r²SCAN run on Fe3V2Ta in P4/mmm finished: mean spins with what they induce (V) = 1.41 μB